At the PET-OMAD-S (machine-learned potential) level, Ag<sub>9</sub>AuInSn (P4mm) (+1% [001] uniaxial strain) shows an energy relative to the unstrained cell of 0.316 meV/atom and a uniaxial stress, positive in tension of 0.572 GPa. At the PET-OMat-S (machine-learned potential) level, PZT 50/50 (I4/m) (+0.8% equibiaxial strain in (001)) shows an energy relative to the unstrained cell of 1.368 meV/atom and a mean in-plane stress, positive in tension of 2.020 GPa. According to CHGNet 0.3.0 (machine-learned potential), Al<sub>3</sub>C<sub>3</sub>Sc (P6<sub>3</sub>/mmc) (+0.5% [0001] uniaxial strain) has an energy relative to the unstrained cell of 0.155 meV/atom and a uniaxial stress, positive in tension of 0.784 GPa. At the PBEsol level, GaInP<sub>2</sub> (Cm) ((001) biaxial strain, ε<sub>∥</sub> = +1%, ε<sub>⊥</sub> = 0) shows an energy relative to the unstrained cell of 2.254 meV/atom and a mean in-plane stress, positive in tension of 1.665 GPa. According to PBEsol, Bi2Al4O9 (Pbam) (+2% biaxial strain in the (001) plane) has an energy relative to the unstrained cell of 6.345 meV/atom and a mean in-plane stress, positive in tension of 4.481 GPa. According to PBEsol, Ba2ZrTiO6 (P4/mmm) (+3.6% shear strain between [100] and [001]) has an energy relative to the unstrained cell of 5.591 meV/atom and a shear stress of 3.644 GPa. According to PBEsol, ReO3-type tungsten(VI) oxide (+0.75% equibiaxial strain in (110)) has an energy relative to the unstrained cell of 2.031 meV/atom and a mean in-plane stress, positive in tension of 3.285 GPa. According to PBE, NaLiNb2O6 (R3) (+1.6% biaxial strain in the (11-20) plane, other dimensions held) has an energy relative to the unstrained cell of 3.526 meV/atom and a mean in-plane stress, positive in tension of 3.032 GPa. According to PBE, thortveitite (scandium disilicate) (+1% equibiaxial strain in (001)) has an energy relative to the unstrained cell of 1.515 meV/atom and a mean in-plane stress, positive in tension of 2.249 GPa. According to PET-OMat-S (machine-learned potential), GeO<sub>8</sub>Si<sub>3</sub> (Immm) ([010]–[100] shear strain: +2.25%) has an energy relative to the unstrained cell of 2.890 meV/atom and a shear stress of 4.846 GPa. At the PET-MAD-S 1.6 (machine-learned potential) level, HfTi2N3 (I4/mmm) (+2.25% biaxial strain in the (001) plane) shows an energy relative to the unstrained cell of 18.25 meV/atom and a mean in-plane stress, positive in tension of 11.84 GPa. At the RPBE level, 4H-silicon carbide (P6<sub>3</sub>mc) (+1.6% equibiaxial strain in (0001)) shows an energy relative to the unstrained cell of 9.396 meV/atom and a mean in-plane stress, positive in tension of 8.490 GPa. At the PET-MAD-S 1.6 (machine-learned potential) level, KNbO<sub>6</sub>SrZr (P4/nmm) (+0.75% equibiaxial strain in (001)) shows an energy relative to the unstrained cell of 1.777 meV/atom and a mean in-plane stress, positive in tension of 2.774 GPa. At the MACE-MPA-0 (machine-learned potential) level, GeSiTi (F222) (-1% equibiaxial strain in (001)) shows an energy relative to the unstrained cell of 2.728 meV/atom and a mean in-plane stress, positive in tension of -2.934 GPa. At the PBEsol level, Al3GaAs4 (P-43m) (-2.25% biaxial strain in the (111) plane, other dimensions held) shows an energy relative to the unstrained cell of 13.76 meV/atom and a mean in-plane stress, positive in tension of -4.423 GPa. According to BKS (force field), orthorhombic tridymite (SiO2) (C2221) (+1.6% uniaxial strain along [100], other dimensions held) has an energy relative to the unstrained cell of 0.742 meV/atom and a uniaxial stress, positive in tension of 1.035 GPa.